Simulation summary

We ran DFT (PBEsol) on the 4-formula-unit SrTiO3 perovskite supercell with 1 La substituted for Sr and 1 Al for Ti (film orientation: (111), biaxial strain: -2%, space group: P1, configuration: lowest in energy found) (remark: not checked against measurements; for one orientation of the dopants) and found that its strain energy E_strain relative to the zero-stress cell is 56.5 meV per formula unit and its average in-plane stress (tensile positive) is -8.1 GPa.